First-principles data

## ordered In0.6Al0.2Ga0.2P [Cm, no. 8]
MACE-MPA-0 (machine-learned potential) results
ΔE_f: -0.34 eV per atom

## ordered In0.25Ga0.75S [P3m1, no. 156]
PET-OMAD-S (machine-learned potential) results
remark: doubtful: it includes the strain energy of another functional's geometry
ΔE_f: -0.61 eV per atom

## B3SbN2As2 [P3m1, no. 156]
PET-OMAD-S (machine-learned potential) results
ΔE_f: 0.21 eV per atom

## ZrSiCSn [Pmm2]
PET-OMat-S (machine-learned potential) results
ΔE_f: 0.33 eV per atom